Calculations on an O atom (neighbours Ga at 1.89 Å (which has 4 O), Ga at 1.97 Å (4 O), Zn at 2.10 Å (4 O), In at 2.19 Å (5 O); 2.48 Å from the defect) at an O vacancy holding one H (charge -1; as H on metal; the missing O was bonded to 2 In, 1 Ga and 1 Zn; nearest metals Zn at 2.0 Å, In at 2.2 Å, In at 2.3 Å, Ga at 2.5 Å and Ga at 3.3 Å) in non-crystalline In–Ga–Zn oxide with [In]:[Ga]:[Zn] = 4:1:1 with HSE06 ΔSCF on r²SCAN geometries (remark: not checked against measurements; a learned potential made the glass; it may ionize in a larger cell; metals trap two of the electrons, and in HSE06 such forms are almost never as stable as charge +1; without the cell's charged background, about 0.2 eV higher per unit of positive charge) yield an oxygen 1s core-level binding energy minus its mean value in the film without defects of 1.06 eV.